Simulation summary

When a Ga vacancy near the interface of SiO2 on the polar faces of GaN (0.6 Å into the GaN from interface 1, the Ga face, (0001), of GaN against SiO2, at a site bonded to 3 N + 1 O) is calculated with TASK (remark: one site in one model; a metastable level in HSE06; includes a wider rearrangement of the stack; the carrier is trapped on other atoms nearby; the same calculation in HSE06 missed its lab check), the ε(+1/0) − E_VBM, GaN is 2.57 eV.
When a Ga atom (bonded to 5 O; 3.84 Å from the defect) at interstitial H (charge -1; as H on metal; nearest metals Ga at 1.5 Å, Ga at 2.3 Å, Ga at 2.9 Å, Ga at 3.3 Å and In at 3.4 Å) in amorphous In-Ga oxide (In:Ga = 1:5) is calculated with HSE06 on r2SCAN geometries (remark: such values missed their lab check; a learned potential made the glass; usually not the lowest form at this charge), the quadrupole interaction constant C_Q of the ⁷¹Ga nucleus is 17.6 MHz.
We ran r2SCAN meta-GGA on V-doped 3C-SiC (F-43m) with 3.12% of the Si sites substituted (1.5×10²¹ cm⁻³) (without spin-orbit coupling, r2SCAN cell size and shape kept as before doping, periodically spaced neutral dopants, local point group -42m) (remark: not checked against measurements; another form is close in energy, and other methods may prefer it) and found that its V contribution to the conduction band minimum is 8.2 % and its Ec(minority spin) − Ec(majority spin) is 0.021 eV.
We ran PBEsol ΔSCF on r2SCAN+rVV10 geometries on a surface O atom (bonded to H and In, and to In of the adsorbate; 0.4 Å above the adsorbate-free surface's top heavy atom) beside intact adsorbed (3-dimethylaminopropyl)dimethylindium on amorphous InGaZnO4 with 6.9 OH per nm² (coverage 0.86 per nm²) (remark: its lab check passed, but had no case like this; one small patch, and a learned potential made the glass; the surface is metastable, as it has a lower form; partly dissociated, with a bond stretched by over 18%; a bond of the surface opens) and found that its binding energy Eb of the oxygen 1s level with respect to the vacuum level of the surface without adsorbates (calibrated to one measured line) is 536.13 eV and its O 1s relative binding energy (substrate line set to zero) is 1.48 eV.
When the surface step (CH₃)₂NNH₂* → N(CH₃)₂* + NH₂* on Rh (111) precovered by 1.9 (Cp) per nm² (surface cell area 1.57 nm²) is calculated with r2SCAN+rVV10//rev-vdW-DF2 (remark: the same calculation in rev-vdW-DF2 missed its lab check on clean surfaces' barriers; the slab's lower magnetic state isn't used; the clean surface's cell may differ in width), the ΔETS relative to the clean surface (gas-phase reference for both) is 0.39 eV.
When a free-standing (1̄11) slab of monoclinic (P21/c) HfO₂ with 6 cation layers (44 Å² surface cell, 2 H₂O added to each of the top and bottom faces) is calculated with r2SCAN+rVV10 (remark: not checked against measurements; sensitive to the arrangement of H; the k-mesh can miss a band edge), the E_vac − E_CBM(bulk) averaged over both faces is 1.95 eV.
We ran DD-PBE0 on HSE06 geometries on silver replacing zinc complexed with aluminum replacing zinc in wurtzite zinc oxide (P6₃mc, hexagonal) (charge +1, spin 1/2, about C1 symmetry, nucleus: Al with 4 O at 1.75 to 1.79 Å, part of the defect, 3.46 Å from the atom with the most spin) and found that its ²⁷Al CQ is -3.14 MHz and its spin-up minus spin-down electron count in the atom's Voronoi cell is 0.000 electrons.
When an O atom (bonded to 2 Hf at 1.94 to 1.99 Å with an angle of 107°; 2.5 Å from the defect's centre; 1.1 Å into the amorphous HfO2 from the interface) at an O vacancy (charge 0; 3.2 Å into the amorphous HfO2 from the interface) in a stack of a-HfO₂/1L-WS₂ heterostructure is calculated with HSE06 on HSE06+D3(BJ) geometries (remark: one small model of the interface), the ground-state intrinsic atomic orbital charge q_IAO of O is -0.75 e.